First-principles data

Within optB88-vdW//rev-vdW-DF2, OH/Rh(111) with 1.9 EtCp nm⁻² preadsorbed (in-plane cell area 1.57 nm²) (remark: the same calculation in rev-vdW-DF2 missed its lab check on clean surfaces; the clean surface's cell may differ in width) is found to have an adsorption energy relative to that on the clean surface (positive = destabilized) of -0.04 eV.
Within r²SCAN, a Zn atom (with a share of the trapped electrons; neighbours O at 2.00, 2.18 and 2.30 Å; nearest metal Zn at 2.44 Å; 2.8 Å from the defect) at an O vacancy holding one H (charge -1; as H on metal; the missing O was bonded to 1 Ga and 3 Zn; nearest metals Ga at 1.8 Å, Zn at 2.1 Å, Zn at 2.2 Å, Zn at 2.8 Å and Zn at 3.2 Å) in amorphous ternary oxide containing gallium and zinc in a mole ratio of 1 to 2 (remark: a learned potential made the glass; metals trap two of the electrons, and in HSE06 such forms are almost never as stable as charge +1) is found to have a s-electron gain inside the atomic sphere vs. the same atom with no defect of 0.14.